Computed values

| formula | space group | case | method | remark | result |
|---|---|---|---|---|---|
| olivine-type Mg2SiSe4 | - | aluminum-on-magnesium substitution (AlMg), crystallographic site 4a located at 0, 0, 0 | r²SCAN with HSE06 band edges | further charges may be stable | unpaired electrons (charge +1) 0.00; unpaired electrons (charge 0) 1 |
| monoclinic WNiLaNaO6(001) surface | P21/m, No. 11 | half a plane of Na2O2 termination above WO2, from the bulk band edges | HSE06 | - | ionization energy 6.18 eV |
| tetragonal GaRhBa | P4/nmm, No. 129 | - | r²SCAN+rVV10 | - | exfoliation energy 31.2 meV/Å²; exfoliation energy 103 meV/atom; layer work function 2.23 eV; layer thickness between outermost nuclei 4.96 Å; layer strain when freed -0.8 % |
| CdAs2 | I4122 | S on As's site, in the growth that favours it most | r²SCAN+rVV10 with HSE06 band edges | further charges may be stable | formation energy with Fermi level in mid gap 1.00 eV |
| ScInN (Sc content 87.7%) | Fm-3m, No. 225 | random solid solution | r2SCAN | - | mean nearest neighbour distances (Sc–N) 2.25 Å; mean nearest neighbour distances (In–N) 2.31 Å |
| trigonal ZnY6Ge2S14(10-10) surface | P3, No. 143 | S termination above S and Y, from the bulk band edges | r2SCAN | - | ionization energy 6.19 eV |
| BaPb2(BO3)2 | P-3 | - | r²SCAN+rVV10 | - | layer electron affinity 1.07 eV; layer thickness between outermost nuclei 5.97 Å; layer strain when freed -0.2 %; layer spacing in the crystal 8.52 Å; shortest contact between layers 3.78 Å |
| tetragonal AlZn2CuTe4 | I-42m, No. 121 | nitrogen-on-tellurium substitution (NTe) | HSE06 | - | transition level above valence band (0/-1) 0.05 eV; transition level below conduction band (0/-1) 2.20 eV |
| Bi2Cu3O8 | P21/c | (100) surface, ending in O over O and Bi | r2SCAN | - | outer atoms move out from slab middle (O) -0.07 Å |
| orthorhombic TaInZn2N4(120) surface | Pmn21, No. 31 | ZnN termination above In, N and ZnN, from the bulk band edges | r2SCAN | - | electron affinity 3.41 eV |
| tetragonal ZrAg2CaF8(100) surface | I-4, No. 82 | F termination above F and 2 F, from the bulk band edges | r2SCAN | - | ionization energy 6.32 eV |
| tetragonal Mn3P | I-4, No. 82 | neutral vacancy on the manganese sublattice (VMn), Wyckoff position 8g (0.18, 0.72, 0.49), Mn-rich limit | r2SCAN | - | formation energy 0.99 eV |